La8Al2Ge (C2/m), (100) surface, 8.8 Å film / r2SCAN / DOS near EF (about ±0.2 eV): 1.091 states/eV per atom
tetragonal BiSnAg (I4mm) / LDA / DOS near EF (about ±0.2 eV): 0.418 states/eV per atom / mean magnitude of the group velocity on the Fermi surface: 8.879 10⁵ m/s
orthorhombic TiZr2N (010) surface (Immm), film thickness 8.1 Å / r2SCAN / DOS near EF (about ±0.2 eV): 0.774 states/eV per atom
orthorhombic YGe (100) surface (Pnma), film thickness 3.9 Å / r2SCAN / DOS near EF (about ±0.2 eV): 1.081 states/eV per atom
tetragonal SnMgP (100) surface (P4/nmm), film thickness 17.5 Å / v2-sregTM / DOS near EF (about ±0.2 eV): 0.210 states/eV per atom
tetragonal Ni4CoFe5 (101) surface (P4/m), film thickness 8.9 Å / HSE06 / DOS near EF (about ±0.2 eV): 0.209 states/eV per atom / spin polarization ratio near the Fermi energy: -10.65 % / largest on-site spin moment: 3.349 Bohr magnetons
Mg5ZnGa6 (Immm), (001) surface, 6.3 Å film / HSE06 / DOS near EF (about ±0.2 eV): 0.391 states/eV per atom
tetragonal Mn2GdSi2 (100) surface (I4/mmm), film thickness 3.9 Å / PBEsol+SOC / DOS near EF (about ±0.2 eV): 0.909 states/eV per atom / largest on-site spin moment: 6.687 Bohr magnetons / maximum on-site orbital magnetic moment (absolute value): 0.092 Bohr magnetons
Y2HfP3 (I4/mmm), (110) surface, 13.6 Å film / r2SCAN+SOC / DOS near EF (about ±0.2 eV): 0.259 states/eV per atom
rhombohedral Sn6Cu5Co (11-20) surface (R-3), film thickness 3.5 Å / LDA (remark: doubtful) / DOS near EF (about ±0.2 eV): 0.497 states/eV per atom
CeIr2Sn2 (P4/nmm), (100) surface, 6.6 Å film / PBEsol (remark: doubtful) / DOS near EF (about ±0.2 eV): 2.134 states/eV per atom / spin polarization ratio near the Fermi energy: 70.39 %
rhombohedral Al3Cu (11-20) surface (R-3m), film thickness 4.2 Å / HSE06 / DOS near EF (about ±0.2 eV): 0.325 states/eV per atom
TaRh (P4/mmm), (101) surface, 18.2 Å film / HSE06 / DOS near EF (about ±0.2 eV): 0.593 states/eV per atom
monoclinic Ni2CoSe4 (001) surface (C2/m), film thickness 10.6 Å / r2SCAN+SOC / DOS near EF (about ±0.2 eV): 0.737 states/eV per atom
hexagonal Ag3Pd (P63/mmc) / LDA (VWN) / DOS near EF (about ±0.2 eV): 0.300 states/eV per atom
Lu2Au2In (P4/mbm), (100) surface, 11.6 Å film / r2SCAN+SOC / DOS near EF (about ±0.2 eV): 0.734 states/eV per atom